{"compound": "NbGaSi", "space_group": "Fdd2", "system": "spin-orbit: if heavy", "method": "r2SCAN", "electrical resistivity due to phonon scattering at 300 K in the direction of highest conductivity (r²SCAN plus any spin-orbit coupling correction) [μΩ·cm]": 20.38, "resistivity along the most resistive direction divided by that along the least resistive (r²SCAN, any spin-orbit correction included)": 1.02, "r2SCAN Ziman electron-phonon resistivity at 77 K, SOC-corrected where applicable [μΩ·cm]": 2.46, "r2SCAN phonon-limited temperature coefficient of resistivity α at 300 K with any correction for spin-orbit coupling [% per K]": 0.381, "Drude momentum relaxation time of electrons at 300 K in r2SCAN, with any spin-orbit coupling correction included [fs]": 12.4, "plasma frequency ωp (r²SCAN, with any spin-orbit correction) [eV]": 4.38}